DFT results

formula	space group	case	functional	electron work function [eV]
Ta2W5(0001) surface	R-3m	19.3 Å slab	r2SCAN	4.21